First-principles data

Sc2Co3Al [R-3m], neutral point defect B_i, periodic cell with 24 atoms by r²SCAN (remark: doubtful: a missing or small moment may come from starting with too little spin, or none) -> mean density of states in a window of roughly ±0.4 eV centred on EF 0.868 states/eV per atom
Mg3RhAl3Si2 [P31m] by TM -> mean density of states in a window of roughly ±0.4 eV centred on EF 0.332 states/eV per atom
Ti2MoAl8Ni [P3m1] by LDA -> mean density of states in a window of roughly ±0.4 eV centred on EF 0.608 states/eV per atom
BaYCuNiO5 [P4mm] by r²SCAN -> mean density of states in a window of roughly ±0.4 eV centred on EF 0.365 states/eV per atom
La2Rh4InSn3 [P-4m2], neutral point defect V_Rh (site 3 of 3), periodic cell with 30 atoms by HSE12 -> mean density of states in a window of roughly ±0.4 eV centred on EF 0.474 states/eV per atom
La5AuSn2 [Pbam], point defect Sb_Sn, 12.5% Sb-doped by r²SCAN -> mean density of states in a window of roughly ±0.4 eV centred on EF 0.929 states/eV per atom
Cu3AlS4 [I-42m], point defect P_S, 1 out of 16 by r²SCAN -> mean density of states in a window of roughly ±0.4 eV centred on EF 0.591 states/eV per atom
SrPdP [P63/mmc], point defect As_P, 1 out of 8 by HSE06 (remark: doubtful) -> mean density of states in a window of roughly ±0.4 eV centred on EF 0.281 states/eV per atom
ZrTa2WC4 [I-4m2], neutral point defect V_W, periodic cell with 32 atoms by optPBE-vdW -> mean density of states in a window of roughly ±0.4 eV centred on EF 0.318 states/eV per atom
NiAg7Au4In4 [P-43m] by r²SCAN -> mean density of states in a window of roughly ±0.4 eV centred on EF 0.316 states/eV per atom
TiSn3S4Te4 [C2/m], point defect Cl_S, 1 out of 12 by r2SCAN+SOC -> mean density of states in a window of roughly ±0.4 eV centred on EF 0.358 states/eV per atom
TiTa2Sb [P42/mmc], Mg substituting for Ti, 1 in 8 by MS-PBEl -> mean density of states in a window of roughly ±0.4 eV centred on EF 0.879 states/eV per atom
La6RuPt2Pd [R3], neutral point defect H_i, periodic cell with 30 atoms by HSE06 -> mean density of states in a window of roughly ±0.4 eV centred on EF 0.637 states/eV per atom
PbTe3 [P4/nmm], point defect Se_Te (next to 6 Te), 1 out of 24 by r2SCAN+rVV10+SOC -> mean density of states in a window of roughly ±0.4 eV centred on EF 0.427 states/eV per atom
Zr3V2Ag [P4/mmm] by AM05 -> mean density of states in a window of roughly ±0.4 eV centred on EF 1.389 states/eV per atom
In4NP2As [Pmm2], point defect S_P, 1 out of 8 by HSE06 -> mean density of states in a window of roughly ±0.4 eV centred on EF 0.090 states/eV per atom